Calculated properties

At the r2SCAN+U level, CaFeSnF6 [P42nm] shows an average volume per atom of 15.7 Å3/atom.
At the r2SCAN shifted to the HSE06 gap level, calcium hexafluorotitanate [No. 148] shows a n(E ⊥ c) at 589 nm of 1.47 and a RI at 589 nm (along c) of 1.48.
According to r2SCAN, MgAgZnGa₂ [No. 63] has a shear modulus G of 23.1 GPa, an E of 62.4 GPa, a Poisson coefficient of 0.35, a crystallographic density Dx of 6.41 g cm⁻³, a bulk modulus B of 70.2 GPa and a universal anisotropy factor AU of 0.88.
At the r2SCAN level, YHfCu₁₀ [No. 47] shows an electronic density of states N(EF) with SO coupling of 0.62 per eV per atom and an E_coh (SOC) of 4.20 eV/atom.
At the r2SCAN level, Sr2PtAgSn2 [Pmc21] shows a DOS at the Fermi level of 0.49 per eV per atom.
At the HSE06 level, Cs₂KMoBr₆ [No. 225] shows a calculated Eg (direct) of 3.46 eV.
According to r2SCAN, GdCuAl [P-62m] has a calculated band gap Eg of 0.00 eV.
According to r2SCAN, Cu₂Ag₂Au₃ [No. 65] has an electronic density of states N(EF) with SO coupling of 0.28 per eV per atom.
At the HSE06 level, KNiRhBr6 [P312] shows a calculated Eg (direct) of 3.05 eV.
At the r2SCAN+U level, Tl₂MgVF₆ [No. 225] shows an average volume per atom of 14.1 Å3/atom.
According to r2SCAN, Zr3NiRhAuAl3 [P-6] has a mean Bader charge on zirconium atoms of 1.60 e, a mean Bader charge on nickel atoms of -3.01 e, a mean Bader charge on rhodium atoms of -2.52 e, a mean Bader charge on gold atoms of -2.52 e and a mean Bader charge on aluminum atoms of 1.08 e.
According to r2SCAN, MoCoNi₆ [No. 38] (remark: metallic, and in good metals electrons carry most of the heat) has a K/μ of 2.35, a longitudinal sound velocity of 6.14 km/s, a transverse sound velocity of 3.20 km/s, a Debye sound velocity vD of 3.58 km/s, a Debye temperature TD of 478 K and a minimum lattice thermal conductivity of 1.4 W m⁻¹ K⁻¹.
At the r2SCAN+rVV10 level, Rb₂OsBr₅Cl [No. 107] shows an E_f of -1.16 eV/atom.
At the r2SCAN+U level, CuFeO(PO4) [Pnma] shows a second-order elastic constant C11 of 162 GPa, a second-order elastic constant C12 of 114 GPa, a second-order elastic constant C13 of 118 GPa, a second-order elastic constant C22 of 285 GPa, a second-order elastic constant C23 of 133 GPa and a second-order elastic constant C33 of 250 GPa.
According to r2SCAN, LaMgRhSi₂ [No. 119] has a second-order elastic constant C11 of 165 GPa, a second-order elastic constant C12 of 84.0 GPa, a second-order elastic constant C13 of 72.6 GPa, a second-order elastic constant C33 of 190 GPa, a second-order elastic constant C44 of 78.0 GPa and a second-order elastic constant C66 of 69.7 GPa.
According to r2SCAN, Sr₂PdO₃ [No. 71] has a K0 of 110 GPa.
At the r2SCAN level, Sr2Rh2Cu [Immm] shows a Sr-site Vzz of -6.51 ×10²¹ V/m², an electric field gradient asymmetry η at the strontium nucleus of 0.70, an absolute value of the nuclear quadrupole coupling constant of strontium of 48.0 MHz, a position of the highest-frequency peak in the strontium NQR spectrum of 7.68 MHz, a Rh-site Vzz of 2.42 ×10²¹ V/m² and an electric field gradient asymmetry η at the rhodium nucleus of 0.77.
At the r2SCAN level, EuPt₄B [No. 191] shows a magnetization M of 1.11 μ_B/atom.
At the r2SCAN level, Y₅Sc₂ [No. 15] shows a magnetic polarization J of 0.25 T and a spin polarization at the Fermi level of -3 %.
At the r2SCAN level, calcium tellurite [No. 62] shows a calculated minimum vertical band gap in the presence of SOC of 3.92 eV.
At the r2SCAN level, Zr4Rh2N [Fd-3m] shows a CIE L* of 73, a CIELAB a* of 5, a yellowness (b*) of 0.00 and a metric chroma C*ab of 5.
At the r2SCAN+rVV10 level, Y₂Bi [No. 139] shows a second-order elastic constant C11 of 83.9 GPa, a second-order elastic constant C12 of 38.0 GPa, a second-order elastic constant C13 of 34.4 GPa, a second-order elastic constant C33 of 130 GPa, a second-order elastic constant C44 of 30.0 GPa and a second-order elastic constant C66 of 48.0 GPa.
At the r2SCAN level, Sc2AuZn [P4/mmm] shows a ħω_p of 4.14 eV, an rms Fermi velocity ⟨v_F²⟩^(1/2) of 4.84 ×10⁵ m/s, a ρ0λ product of 14.4 ×10⁻¹⁶ Ω m², a min. plasma freq. of 2.96 eV, a plasma frequency along the direction where it is highest of 4.62 eV and a ρλ product along the best axis of 11.6 ×10⁻¹⁶ Ω m².
At the r2SCAN+U level, MnRhSnO₆ [No. 102] shows a second-order elastic constant C11 of 281 GPa, a second-order elastic constant C12 of 211 GPa, a second-order elastic constant C13 of 164 GPa, a second-order elastic constant C33 of 455 GPa, a second-order elastic constant C44 of 97.1 GPa and a second-order elastic constant C66 of 218 GPa.